Computed values

Co2Ga3Sc2 [C2/m, monoclinic]
functional: r2SCAN meta-GGA
mean Bader atomic volume of scandium: 11.3 Å^3
mean Bader atomic volume of cobalt: 16.8 Å^3
mean Bader atomic volume of gallium: 17.1 Å^3

AtH3LiN [P21, monoclinic]
functional: r2SCAN+rVV10 shifted to the HSE06 gap
long-wavelength index of refraction: 1.79
electronic dielectric constant: 3.21
589 nm refractive index: 1.84
birefringence in the long-wavelength limit: 0.047
birefringence at a wavelength of 589 nm: 0.053
Abbe number V_d: 23